Simulation summary

crystal & case & functional & remark & result \\
\hline
α-quartz SiO$_{2}$(0001) with a geminal silanol density of 9.7 × 10^14 OH/cm² & etch step (*O)2SiF(OH) + HF(g) + NH3(g) → (*O)SiF2(OH) + *OH + NH3(g) (HF breaking the Si-O back bond, with NH3 as the proton's relay), surface unit cell of 1.44 nm² & ωB97M-V//r2SCAN+rVV10 with a CCSD(T) cluster correction & not checked against measurements & reaction energy (from the separated reactants to the separated products) -0.29 eV; reaction energy (from the separated reactants to the adsorbed products, before desorption) -0.32 eV; desorption energy of the gaseous product 0.03 eV \\
(110) face of bare tantalum & ordered monolayer of the phosphonic acid C6H7O3P (R-PO(OH)2 → RPO3* + H2, R = phenyl), coverage 3.72 molecules nm⁻², 2 per surface cell & rev-vdW-DF2 & - & mean number of bonds to the surface 5 per molecule; mean bond length from the molecule's O to the surface's Ta 2.24 Å \\